We ran MS2 on WO2 (space group P3221) (at 9 GPa) and found that its D(E) averaged from about 0.2 eV below to about 0.2 eV above EF is 0.267 states/eV per atom. When Zr2Pd3AlCl2 (space group No. 119) (at a pressure of 1 GPa) is calculated with PBE+D3(BJ), the D(E) averaged from about 0.2 eV below to about 0.2 eV above EF is 0.534 states/eV per atom. When Ta4VN5 (space group P-6m2) is calculated with WC, the D(E) averaged from about 0.2 eV below to about 0.2 eV above EF is 0.070 states/eV per atom. When fcc calcium is calculated with DFT (PBEsol), the D(E) averaged from about 0.2 eV below to about 0.2 eV above EF is 1.288 states/eV per atom, the Fermi-surface average of vF is 3.690 10⁵ m/s, the isotropically averaged Drude plasma energy is 4.125 eV and the orientation-averaged ρλ product is 11.88 10⁻¹⁶ Ω m².